At the DFT (PBEsol) level, trigonal ZrVMo [P3m1, trigonal] shows a ρ_0λ averaged over transport directions of 7.752 10⁻¹⁶ Ω m², an in-plane ρλ product of 8.795 10⁻¹⁶ Ω m², a ρλ along the c-axis of 6.266 10⁻¹⁶ Ω m², a ν_VRH of 0.401, a longitudinal wave velocity of the polycrystalline aggregate of 5.149 km/s and a v_t (polycrystal) of 2.097 km/s. According to DFT (PBEsol), orthorhombic Ca2Rh3Cu2B4 [Fmmm, orthorhombic] (remark: without LO-TO splitting) has a highest-frequency Γ mode without LO–TO splitting of 670 cm^-1. At the PBEsol+SOC level, tetragonal ZrCo2As2 [I4/mmm, tetragonal] (on the lattice of ZrCo2P2) shows a calculated band-gap energy of 0.00 eV. According to PET-OMAD-S (machine-learned potential), MoTaW4 [Cmmm] has a B_0 of 269 GPa. At the r2SCAN meta-GGA level, monoclinic Mg2Si2PSbAs2 [C2, monoclinic] (-3% biaxial strain in the (001) plane) shows a distance from phosphorus to the furthest atom in its first coordination sphere of 2.518 Å and an out-of-plane strain normal to (001) of 2.407 %. At the DFT-LDA level, Cs2AlF5 [P4/mmm] shows a formation energy from the elements of -3.62 eV atom⁻¹. At the PET-OMat-S (machine-learned potential) level, cubic NbCoSi [F-43m, cubic] (+4.5% uniaxial strain along [111], other dimensions held) shows an energy relative to the unstrained structure of 27.71 meV atom⁻¹ and a uniaxial stress (tension positive) of 12.45 GPa. At the PET-OMat-S (machine-learned potential) level, IrPdCuAl [F-43m] shows a minimum optical phonon frequency ω_min at the Γ point (imaginary modes negative) of 148.0 cm^-1. At the LAK level, hexagonal Cd4Pd2GaAl [P-6m2, hexagonal] (on the lattice of Mg4Pd2GaAl) shows a DOS within ~0.2 eV of E_F of 0.213 states/eV per atom. According to DFT (PBEsol), CdIn2Se4 [I4/m] has a volume per atom of 28.2 Å^3/atom. At the DFT (PBEsol) level, orthorhombic LaNiGe3 [Fmm2, orthorhombic] shows a calculated band-gap energy of 0.00 eV. At the DFT (PBEsol) level, rhombohedral MgSnO3 [R3c, rhombohedral] shows a volume per atom of 11.2 Å^3/atom.